Computed values

With vdW-DF3-opt2, we obtain for IrNb (#123) (under biaxial strain of -2.4% in the (100) plane) an average DOS within approximately ±0.2 eV of the Fermi level of 0.786 states/eV per atom, an avg. Fermi velocity v_F of 6.358 10⁵ m/s and an average in-plane normal stress (+ tensile, − compressive) of -13.18 GPa.

Calculations on ScZnCuSe3 (#8) with DFT-PBEsol yield an E_f of -0.81 eV atom⁻¹.

Calculations on PbSnZnSe3 (P21/m) with optB86b-vdW yield a calculated electronic band gap of 0.84 eV.

Calculations on SrTiNiAs2 (I-4m2) with MACE-MPA-0 (machine-learned potential) yield a bulk modulus B of 68 GPa.

Calculations on BiIn (#129) with DFT-HSE06 (remark: doubtful: the k-mesh, or the interpolation on it, may be too coarse) yield an average DOS within approximately ±0.2 eV of the Fermi level of 0.113 states/eV per atom.

Calculations on Zn3Hg3CdTe7 (#160) ((0001)-plane biaxial strain: +2.4%, cell clamped out of plane) with DFT-HSE06 yield a calculated direct band gap of 0.641 eV.

With DFT-r2SCAN, we obtain for GaIn2Ni9N3 (#164) an average DOS within approximately ±0.4 eV of the Fermi level of 0.410 states/eV per atom.

Calculations on BiAlMg2O6 (#146) ((0001)-plane biaxial strain: +1.6%, cell clamped out of plane) with HSE06+BSE yield a binding energy of the lowest Q = 0 exciton of 0.520 eV and a refractive index at 589 nm including excitonic effects of 2.271.

With DFT-r2SCAN, we obtain for AgMoCl6 (#148) (+2% uniaxial strain parallel to [1-100]) an average DOS within approximately ±0.2 eV of the Fermi level of 0.441 states/eV per atom, a DOS spin polarization near E_F of 100 %, a largest local spin magnetic moment μ_spin of 0.864 μ_B, an E(ε) − E(0) of 0.105 meV per atom and a uniaxial stress σ (positive in tension) of 0.355 GPa.

With DFT-PBEsol, we obtain for ZnSbP (#160) an E_f of 0.14 eV atom⁻¹.

Calculations on GaCu3Ca2 (#166) with DFT (LDA) yield a volume of 16.6 Å³ per atom.

Calculations on CoVBaP2 (#119) (external pressure of 1.5 GPa) with WC yield a total magnetic moment per atom of 0.14 Bohr magnetons per atom.